| compound | symmetry | case | theory | remark | net spin moment [Bohr magnetons per atom] |
|---|---|---|---|---|---|
| MnPt$_3$O$_8$ | R$\bar{3}$m | - | rVV10 | not the ground state | 0.25 |
| RhPdNiAl | F$\bar{4}$3m | (110) surface, slab thickness = 4.2 Å | PBEsol | - | 0.22 |
| GdRu$_2$B$_2$ | Fddd | (010) surface, slab thickness = 8.9 Å | HSEsol | - | 1.39 |
| Ir$_8$Co | I4/mmm | (100) surface, slab thickness = 12.1 Å | HSE06 | - | 0.30 |
| MnPtRhPd$_6$ | Cm | - | PBEsol | not the ground state | 0.45 |
| Na3LiMn2Br4Cl4 | Pm | - | HSE06 | - | 0.71 |
| inverse Heusler Fe$_2$CoSi | F$\bar{4}$3m | (110) surface, slab thickness = 5.9 Å | r2SCAN+rVV10 | - | 1.63 |
| Ni$_2$Pd$_4$AgBi | P4/mmm | - | r2SCAN+rVV10 | - | 0.18 |
| KSr2RuO5 | Immm | (010) surface, 6.1 Å film | r2SCAN | not the ground state | 0.33 |
| Mn$_2$Co | I4$_1$/amd | (001) surface, slab thickness = 5.2 Å | PBEsol | not the ground state; doubtful: the cells may be in different spin or electronic states, so their differences needn't come from the stated change | 0.44 |
| Rh$_4$Ni$_5$ | I4/mmm | (100) surface, slab thickness = 7.7 Å | HSE06 | - | 1.11 |
| MnGaSn | I4/mmm | (001) surface, 12.2 Å film | PBEsol+SOC | - | 0.77 |
| V$_2$CdBr$_6$ | C2/m | freestanding sheet, number of layers: 2 | r2SCAN+D3(BJ)-ATM | not the ground state | 0.67 |
| Co2BiO6 | P-31m | (11-20) surface, 7.3 Å film | LDA | - | 0.41 |
| VFeMo6B8 | Cm | - | HISS | - | 0.23 |
| Nb$_2$MnSi$_2$ | P4/mbm | (100) surface, slab thickness = 6.3 Å | r2SCAN+rVV10 | not the ground state | 0.42 |
| MoCo5 | P-62m | (10-10) surface, 3.8 Å film | HSE06 | - | 1.82 |
| Ni5Cu | P4/mmm | - | PBEsol+SOC | - | 0.46 |
| CmCd$_3$O$_4$ | Pm$\bar{3}$m | - | r2SCAN | - | 0.88 |
| FePt$_3$ | I4/mmm | (100) surface, slab thickness = 3.9 Å | PBEsol+SOC | - | 1.06 |
| MnRh$_2$Al | Fm$\bar{3}$m | (110) surface, slab thickness = 6.3 Å | r2SCAN+rVV10 | - | 1.14 |
| CrMnO$_2$F$_2$ | Cmmm | - | LDA | - | 1.17 |
| MnSnSe$_4$ | C2/m | freestanding sheet, 1L | PBEsol+SOC | - | 0.48 |
| Co$_2$Cu$_5$ | I4/mmm | (101) surface, slab thickness = 10.0 Å | vdW-DF-cx | - | 0.46 |
| MnNi$_5$Ga$_2$ | Fmmm | - | MGGAC | - | 0.71 |
| KPrTe2 | R-3m | (11-20) surface, 4.6 Å film | PBEsol+U | - | 0.50 |
| Pd$_2$Ni$_3$ | R$\bar{3}$m | (10$\bar{1}$1) surface, slab thickness = 4.5 Å | r2SCAN | - | 0.63 |
| CeTeCl | - | (001) film, about 8 Å thick | HSE06 | - | 0.33 |
| Mn2Co3Al | Cmmm | (100) surface, 7.9 Å film | r2SCAN+rVV10 | - | 1.73 |
| FeCo$_2$ | C2/m | (001) surface, slab thickness = 11.9 Å | HISS | - | 2.30 |
| BaIrPtS$_5$O | P1 | - | LDA | - | 0.03 |
| MnNiS$_4$ | C2/m | freestanding sheet, 1L | r2SCAN | - | 0.50 |